Calculated properties

* gas-phase adduct of GeCl3OH with H2O preceding protonolysis to GeCl2(OH)2 and HCl, spin-zero state: r2SCAN-D4//ωB97X-D3(BJ) (remark: not checked against measurements) enthalpy relative to the separated reactants at 298 K -30.9 kJ/mol
* adsorbate-free Al (111) facet, C atom (in CH3Al; bonded to 3 H and Al) of the adsorbed product of the step AlMe2* → AlMe* + Me* (earlier: AlMe3 monomer dissociates at its bond to Me), surface concentration Γ = 0.91 nm⁻²: r2SCAN+rVV10 (remark: the product may have lower forms) interatomic distance between bonded C and H atoms 1.09 angstrom, interatomic distance between bonded C and Al atoms 1.95 angstrom, z coordinate relative to the highest non-hydrogen atom of the slab without adsorbate 3.9 angstrom
* SiO2(101) (α-cristobalite, 4.9 single silanols/nm²), band of the C-H stretch of CH bonded to two C and Hf (10 modes per cell) at the reacting site after the step O-H* + HfCp2Cl2 → O-Hf(C5H5)2Cl* + HCl, lateral cell size 1.6 nm²: PBEsol (remark: not checked against measurements; the product may have lower forms) IR intensity per cell with the field normal to the surface 20 km/mol
* a-In–Ga–Zn–O with cation ratio In:Ga:Zn = 4:1:1, O atom (bonded to 3 In; 2.29 Å from the defect) at interstitial H (charge -1; as a hydroxyl; nearest metals Zn at 2.4 Å, In at 2.6 Å, In at 2.7 Å, In at 3.0 Å and In at 3.3 Å): r2SCAN (remark: not checked against measurements; a learned potential made the glass; metals trap two of the electrons, and in HSE06 such forms are almost never as stable as charge +1; includes a lasting rearrangement of the glass; without the cell's charged background, about 0.2 eV higher per unit of positive charge; with the core hole its sign may differ) ΔE_B(O 1s, initial state) with respect to the pristine-film O average -0.30 eV, initial-state ΔBE(O 1s) vs. the same atom without the defect 0.17 eV
* cubic Ir [Fm-3m], freestanding nanowire (growth direction [111], diameter 0.81 nm), 24 atoms in one repeat length: RPBE on rescaled r2SCAN geometries (remark: functionals differ widely on its moments) net magnetic moment per 24-atom cell (sum of atomic moments) 0.05 Bohr magnetons
* amorphous Ga2O3, O atom (neighbours Ga at 1.89 Å (which has 5 O), Ga at 1.90 Å (4 O), Ga at 1.99 Å (5 O), Ga at 2.10 Å (4 O); 3.97 Å from the defect) at an O vacancy holding one H (charge -1; as H on metal; the missing O was bonded to 3 Ga; nearest metals Ga at 1.6 Å, Ga at 1.9 Å, Ga at 2.1 Å, Ga at 3.2 Å and Ga at 3.4 Å): r2SCAN (remark: such values missed their lab check; a learned potential made the glass; metals trap two of the electrons) ¹⁷O QCC (C_Q) 2.84 MHz, EFG asymmetry parameter η 0.40
* amorphous Al2O3 on amorphous InGaZnO4, Zn atom (bonded to 3 O at 1.84 to 1.99 Å; 4.0 Å from the defect's centre; 0.4 Å into the amorphous InGaZnO4 from the interface) at N on O's site with added H (charge +5; spin moment 1 μB; 3.7 Å into the amorphous InGaZnO4 from the interface) in a stack: r2SCAN ΔSCF on HSE06 geometries (remark: atoms' shifts narrowly missed their lab check; one small model of the interface; the mean of any spin-split line; includes a wider rearrangement of the stack; an unsure alignment; atoms move off their sites) Zn 2p chemical shift from the average binding energy in the bulk-like region of the amorphous InGaZnO4 in the absence of the defect 1.72 eV
* trigonal Ta2N [P-3m1], freestanding 1.47 nm thick membrane with (0001) surface orientation, made, 9 atomic planes, both surfaces ending in Ta 1.26 Å above the adjacent N plane as cut: PBEsol on rescaled r2SCAN geometries density of states at the Fermi level 0.403 states/(eV atom)
* wurtzite GaN, calcium–phosphorus complex (Ca_Ga–P_N), μ_tot(q = +3) = 0 μB, μ_tot(q = +2) = 1 μB, q = +3 in a metastable atomic configuration: HISS (remark: it has rearranged away from the named sites; one charge is never the lowest (negative U); the same atoms are lower as another defect) ΔQ (+3/+2) 2.15 amu^½ Å, ΔR_max between charge states +3 and +2 0.14 angstrom
* the reaction chd* → cyclo[CH2CHCHCHCHCH]* + H* on Rh(111) precovered with 7.9 CO per nm², 1.01 nm² cell, chd: 1,3-cyclohexadiene: harmonic transition-state theory on r2SCAN+rVV10//rev-vdW-DF2 (remark: the same calculation in rev-vdW-DF2 missed its lab check on clean surfaces' barriers; any barrier to entering the layer is left out; the slab's lower magnetic state isn't used) log10 of the probability of reaction per impinging gas molecule at 300 °C, provided the layer does not block it 0.0
* clean AlN(10-10) slab, Si atom (in C5H16NSi2; bonded to N and 3 C) of reacted SiMe3(NHSiMe3) (split into C5H16NSi2 (on Al and N) and CH3 (on Al)), surface concentration Γ = 0.59 nm⁻²: r2SCAN ΔSCF on r2SCAN+rVV10 geometries (remark: not checked against measurements; other products may be lower) ΔBE(Si 2p3/2) relative to Si bonded to N and 3 C in gas-phase SiMe3(NHSiMe3) 0.25 eV, initial-state part of the Si 2p3/2 shift (relative to Si bonded to N and 3 C in gaseous SiMe3(NHSiMe3)) 1.23 eV, final-state (screening) part of the Si 2p3/2 shift (relative to Si bonded to N and 3 C in gaseous SiMe3(NHSiMe3)) -0.98 eV
* hydrogenated a-Si containing 10 atomic percent hydrogen (represented by H12Si108), reaction Si-H + H2S → Si-SH + H2 of one molecule with one Si-H bond, at a representative 1.5 Å bond whose attacked Si binds 1 H and 3 Si and whose leaving H binds 1 Si: PBE0-D3(BJ) on r2SCAN+rVV10 geometries (remark: barely checked against measurements; a learned potential made the glass; other bonds change too; probably about 0.2 eV too low, to judge by coupled cluster on molecules; includes the molecule's move from another atom, where it may react more easily) activation energy relative to the molecule's lowest-energy state next to the bond 2.23 eV